Task: estimate the r²SCAN+rVV10 result for a single Co adatom on the Cu_0.75Au_0.25 top layer of Cu(100) (remark: the added element's arrangement is assumed).
Answer: d$_{min}$(adatom–Cu) at the lowest-energy adsorption site 2.37 angstrom, vertical distance above the outermost atom of the clean surface, at the minimum-energy site 1.49 angstrom, Bader charge at the lowest-energy site 0.26 e and absolute value of the Hirshfeld-projected spin moment on the adatom, most stable site 2.14 μ_B